First-principles data

crystal; space group; theory; result
TbFe(CN)6·4H2O; Cmcm; r2SCAN+rVV10; "C11 63.3 GPa; C12 25.7 GPa; C13 36.6 GPa; C22 48.6 GPa; C23 31.9 GPa; C33 59.2 GPa"
AlSc3O; No. 63; DFT (r2SCAN); D(EF) 0.63 per eV per atom
Cs3PuP2O8; No. 12; hybrid DFT (HSE06); calculated direct band gap 3.79 eV
Ag5Ca6Sb; No. 71; DFT (r2SCAN); formation enthalpy -0.45 eV atom⁻¹
Zn5AgSr2; No. 63; DFT (r2SCAN); "L* 87; color coordinate a* 1; CIE b* 1; C* 2"
SbAs2P; No. 6; hybrid DFT (HSE06); calculated energy gap including spin-orbit interaction 0.00 eV
NbAgRb2S4; No. 70; r2SCAN+rVV10; "electron density-of-states effective mass 6.2 mₑ; electron effective density of states (Nc) at 300 K 3.8e+20 per cm³; energy separation to the next conduction band 0.00 eV; valence-band hole effective mass 1.8 mₑ; valence-band density-of-states effective mass 3.3 mₑ; NV (300 K) 1.5e+20 per cm³"
C3H3AgN2; No. 61; r2SCAN+rVV10; "electron density-of-states effective mass 1.8 mₑ; electron effective density of states (Nc) at 300 K 6.2e+19 per cm³; energy separation to the next conduction band 0.00 eV; valence-band hole effective mass 4.3 mₑ; valence-band density-of-states effective mass 6.6 mₑ; NV (300 K) 4.3e+20 per cm³"